| compound | space group | case | functional | remark | result | measured |
|---|---|---|---|---|---|---|
| SbTeCl | P3m1 | neutral Te antisite on the Cl site, 27 atoms per supercell, pure elements as reference | r²SCAN+D4 | doubtful: it includes the strain energy of another functional's geometry | E_form 1.71 eV | - |
| (100)-oriented ZrMnGe surface | I4/mmm | film thickness 11.3 Å | r2SCAN | - | vacuum work function 4.10 eV | - |
| MgCd3Te4 | Amm2 | Zn substituting for Cd (site 1 of 2), 1 in 12 | LDA | doubtful: it includes the strain energy of another functional's geometry | energy of substitution -0.02 eV | - |
| Ag₅Al | P4/mmm | - | optB86b-vdW | - | density of states N(E) averaged over approximately E_F ± 0.4 eV 0.282 states/eV per atom | - |
| Y₂NiZnO₆ | R-3 | - | PBEsol | doubtful | m_h* (harmonic average over directions) 2.636 m0 | - |
| Pt4Se3S | P-1 | - | r2SCAN | - | V/N 19.2 Å³ per atom | - |
| BaIr₂BP | I4mm | substitutional Al on the B site, 1 in every 5 substituted | r2SCAN | - | density of states N(E) averaged over approximately E_F ± 0.4 eV 0.259 states/eV per atom | - |
| (110)-oriented delta-LiAlO₂ surface | - | film thickness 8.2 Å | PBEsol+D3(BJ) | doubtful: it includes the strain energy of another functional's geometry | surface formation energy 2.93 J/m^2 | - |
| orthorhombic Pt₃Si | - | substitutional Au on the Pt site (10-fold site), 8.33% Au-doped | MS0 | - | density of states N(E) averaged over approximately E_F ± 0.4 eV 0.343 states/eV per atom | - |
| ZrS₃ | P2₁/m | freestanding sheet, 1 monolayer | GLLB-SC | - | computed bandgap energy 2.24 eV | bulk ZrS3 (monoclinic, P21/m): optical gap = 2.17 eV (single crystal, optical transmission) |
| Ni₈N | Fm-3m | - | MACE-MPA-0 (machine-learned potential) | without LO-TO splitting | maximum zone-center phonon frequency (no LO-TO splitting) 574 cm-1 | - |
| Y₇Au₂Te₂ | Imm2 | substitutional Al on the Au site, 1 in every 6 substituted | PET-MAD-S 1.6 (machine-learned potential) | - | energy of substitution 1.01 eV | - |
| La₂Ni₃RhGe₄ | C222 | substitutional As on the Ge site (site 1 of 3), 1 in every 12 substituted | optB88-vdW | - | density of states N(E) averaged over approximately E_F ± 0.4 eV 0.655 states/eV per atom | - |
| Si₆CGe₅ | C222 | neutral O in an interstitial position, 24 atoms per supercell, pure elements as reference | SevenNet-0+D3(BJ) (machine-learned potential) | - | E_form -2.08 eV | - |
| Zr₆RhSn | Pm-3 | substitutional Au on the Rh site, 1 in every 4 substituted | r²SCAN+SOC | - | energy of substitution -0.55 eV | - |
| TiCuSn₄ | P4/mcc | - | PBEsol | - | minimum optical phonon frequency ω_min at the Γ point (imaginary modes negative) 61.15 cm-1 | - |
| (11-20)-oriented BaAuO₂ surface | P6₃/mmc | film thickness 10.5 Å | r2SCAN | doubtful: a missing or small moment may come from starting with too little spin, or none | density of states N(E) averaged over approximately E_F ± 0.2 eV 1.639 states/eV per atom | - |
| TaMoCo₄Pt₂ | Amm2 | neutral Pt antisite on the Ta site, 32 atoms per supercell, pure elements as reference | r²SCAN+rVV10 | doubtful: it includes the strain energy of another functional's geometry | E_form 1.62 eV | - |
| TiIrO₄ | Pmn2₁ | - | MACE-MPA-0 (machine-learned potential) | without LO-TO splitting | maximum zone-center phonon frequency (no LO-TO splitting) 726 cm-1 | - |
| MnPd₃Al₄ | P4/mmm | - | r2SCAN | - | density of states N(E) averaged over approximately E_F ± 0.4 eV 0.348 states/eV per atom; spin polarisation near the Fermi level -6.57 %; highest spin magnetic moment among all atomic sites 3.325 μ_B | - |
| Hf₂TaS₄Se₂ | P-3m1 | substitutional Cl on the S site (site 2 of 2), 1 in every 16 substituted | TM | doubtful: it includes the strain energy of another functional's geometry | energy of substitution -0.04 eV | - |
| PtSeTe | P21/m | (010) surface, 9.8 Å film | HSE12 | - | vacuum work function 5.14 eV | - |
| La₈SbP₃Te₄ | R-3m | neutral Te vacancy (site 2 of 2), 32 atoms per supercell, pure elements as reference | r²SCAN+SOC | doubtful: it includes the strain energy of another functional's geometry | E_form 4.52 eV | - |
| ZnTeMoO₆ | P2₁2₁2 | freestanding sheet, 1 monolayer | r²SCAN+rVV10 | - | cleaving energy 0.53 J/m^2 | - |
| W2PtPd3 | Pmm2 | (110) surface, 9.0 Å film | PBEsol | - | density of states N(E) averaged over approximately E_F ± 0.2 eV 0.597 states/eV per atom | - |
| (101)-oriented Zr₂Sn surface | I4/mcm | film thickness 8.7 Å | r2SCAN | - | vacuum work function 3.59 eV | - |
| Ag₂Zn₅Al | I4/mmm | neutral Ag antisite on the Al site, 32 atoms per supercell, pure elements as reference | HSE06 | doubtful: it includes the strain energy of another functional's geometry | E_form -0.50 eV | - |
| (111)-oriented Sc₆Al₂O surface | Fm-3m | film thickness 20.2 Å | PBEsol | - | surface formation energy 1.48 J/m^2 | - |
| Ba₂Fe₃CuGa₁₀ | Cm | - | HSE06 | - | computed bandgap energy 0.00 eV | - |
| PtRhNiAl₃ | I4/mmm | - | LDA | - | computed bandgap energy 0.00 eV | - |
| La₈N₂P₄BiSb | Amm2 | - | PBEsol | - | density of states N(E) averaged over approximately E_F ± 0.4 eV 0.222 states/eV per atom; La₄NP₂Bi–La₄NP₂Sb mixing energy (Cmcm endmembers as reference) 0.305 meV atom⁻¹ | - |
| WMoCr | P3m1 | - | PET-OMat-S (machine-learned potential) | - | C44 131.0 GPa; Voigt-Reuss-Hill Poisson ratio ν_VRH 0.301; longitudinal wave speed c_L in a polycrystal 5.722 km s⁻¹; S-wave velocity of the polycrystalline material 3.052 km s⁻¹; Debye temperature derived from elastic moduli 415.7 K | - |